Computed values

crystal  symmetry  case  functional  remark  result
Ba2SnBi2(001) surface  Immm  10.2 Å thick film  PET-OMat-S (machine-learned potential)  -  specific surface energy 0.48 J m-2
Ba2MgAg3Zn4  C222  Al substituting for Zn (AlZn) (site 1 of 3), 1 in every 12 substituted  SOGGA  -  DOS within ~0.4 eV of EF 0.578 states/eV per atom
HfCo3Al2  P-3m1  neutral antisite Hf on the Al sublattice (HfAl) (next to 3 Al, 8 Co and 3 Hf), 36-atom host supercell  DFT-r2SCAN  -  mean radial shift ⟨Δr⟩ of the defect's first neighbours (negative if inward) 0.038 angstrom; greatest distance moved by any host atom 0.095 angstrom
Sr6S5Se  C2/m  (010) surface, 12.7 Å film  r2SCAN+rVV10  -  specific surface energy 1.05 J m-2
Ag7HgAl4  C2/m  long dopant–dopant distance  DFT-PBEsol  -  DOS within ~0.4 eV of EF 0.253 states/eV per atom
AsP  P2_1/m  Pb substituting for As (PbAs), 1 in every 16 substituted  MACE-MPA-0 (machine-learned potential)  doubtful: it includes the strain energy of another functional's geometry  ΔE_sub 0.68 eV
Sr2RuCuO6(100) surface  I4/m  7.9 Å thick film  DFT-HSE06  doubtful  electron affinity χ 5.22 eV
CrPt6In  P4/mmm  Pb substituting for In (PbIn), 1 in every 4 substituted  DFT-HSE06  -  DOS within ~0.4 eV of EF 0.552 states/eV per atom; spin polarisation in the vicinity of the Fermi level 38.87 %; net spin magnetic moment per cell 7.981 μ_B; largest local spin magnetic moment μ_spin 3.223 μ_B